Ti3Co2 (P4/mmm) was studied in DFT-r2SCAN, where its length of lattice vector a equals 2.981 Å, its unit cell dimension c equals 15.82 Å, its density equals 6.175 g cm⁻³, its avg. NN distance r_NN equals 2.609 Å and its minimum nearest-neighbour distance equals 2.570 Å. Within WC, Y2RuNi (Fm-3m) is found to have a density of states within about 0.4 eV of the Fermi energy of 0.564 states/eV per atom. InGa3S6 (P1) was studied in PET-OMat-S+D3(BJ) (machine-learned potential), where its volume per atom equals 22 A^3/atom. Within SevenNet-0 (machine-learned potential), MgHfO3 (magnesium hafnate) (R-3) is found to have a volume per atom of 12 A^3/atom. Within MACE-MPA-0 (machine-learned potential), SrAl6 (P4/mmm) is found to have a volume per atom of 22 A^3/atom. Al substituting for Ge (next to 2 Ge and 2 Si) in Sn2Ge3Si7 (Cm) (1 in 9) was studied in DFT-PBEsol, where its calculated HOMO-LUMO energy gap ΔE_HL equals 0.000 eV. BeCd2SeTe2 (Imm2) was studied in PET-OMat-S (machine-learned potential), where its modulus of rigidity (Hill average) equals 18.75 GPa, its polycrystalline Young's modulus (Hill) equals 49.29 GPa, its polycrystalline Poisson's ratio ν (Hill average) equals 0.315, its polycrystalline longitudinal elastic wave velocity v_l equals 3.587 km/s, its speed of sound (shear waves, polycrystal) equals 1.865 km/s and its Debye temperature Θ_D from the average sound velocity equals 201.9 K. Within HISS, the (001) surface of Nb2Sn3 (Cmce) (7.1 Å film) is found to have a calculated electronic band gap of 0.0 eV. Within DFT-HSE06, a (10-10)-oriented Ti3Pd4In2 surface (P-3m1) (7.7 Å thin film) is found to have a workfunction of 4.1 eV. Within MS-PBEl, a (110)-oriented HfZr3Pd2 surface (P4mm) (4.7 Å thin film) (remark: doubtful: it includes the strain energy of another functional's geometry) is found to have a γ_surf of 1.7 J/m². Within DFT-HSE06, a (001)-oriented NaInSi2O6 surface (C2/c) (5.1 Å thin film) is found to have a calculated direct band gap of 2.887 eV. Within DFT-r2SCAN, a nitrogen atom occupying an oxygen lattice site (4-fold site) in FeCu3O6 (Cmmm) (1 out of 18) (remark: not the ground state; doubtful) is found to have a density of states within about 0.4 eV of the Fermi energy of 0.340 states/eV per atom, an electron spin polarization in an energy window around E_F of -2.98 %, a net spin magnetization integrated over the cell of 10.75 μ_B and a maximum spin magnetic moment on a single atom of 3.299 μ_B. Within DFT-r2SCAN, a neutral interstitial hydrogen atom in Mg3MoO6 (R-3) (supercell size: 40 atoms) is found to have a net spin magnetization integrated over the cell of 1 μ_B. Within DFT-r2SCAN, a neutral titanium antisite on the hafnium site in Hf4TiCN4 (I4/m) (supercell size: 30 atoms) is found to have a density of states within about 0.4 eV of the Fermi energy of 0.331 states/eV per atom. Within optPBE-vdW, MgB2GeO6 (R-3) is found to have a calculated width of the largest electronic gap close to E_F of 4.679 eV and a calculated HOMO-LUMO energy gap ΔE_HL of 4.679 eV. Within DFT-HSE06, a (100) film of NiAu2In (about 8 Å thick ({110} on the underlying tetragonal axes)) is found to have a calculated electronic band gap of 0.0 eV.